InGaZnO<sub>4</sub> in a low-density amorphous state at 5.53 g/cm³, O atom (bonded to 1 In, 1 Ga and 2 Zn; 3.86 Å from the defect) at interstitial H (charge -1; as a hydroxyl; nearest metals Zn at 2.4 Å, Zn at 2.5 Å, Zn at 2.6 Å, In at 3.3 Å and Ga at 3.4 Å) / HSE06 on r2SCAN geometries (remark: such values missed their lab check; a learned potential made the glass; it may ionize in a larger cell; metals trap two of the electrons, and in HSE06 such forms are almost never as stable as charge +1; includes a lasting rearrangement of the glass) / electric quadrupole coupling constant C_Q of the O-17 nucleus: -0.89 MHz